At the r²SCAN+rVV10 level, an adatom of F on free-standing monolayer WS2 (2H) under 2% biaxial tension (remark: not checked against measurements) shows an E_f(q = 0), F2 gas reference of -0.48 eV.